Computed values

r2SCAN+rVV10 gives Ho7PtI12 [R-3, No. 148] a m*_DOS (electrons) of 0.89 m_0, a N_c at 300 K of 2.1e+19 cm^-3, a separation between the lowest conduction band and the next one of the same spin of 0.10 eV, a hole effective mass of 5.7 m_0, a hole density-of-states effective mass of 5.9 m_0 and an effective density of states at the valence band edge at 300 K of 3.6e+20 cm^-3.
DFT (r2SCAN) gives Sc4GaS3 [I4/mmm] an average imaginary part of the interband relative permittivity (800–2500 nm) of 18.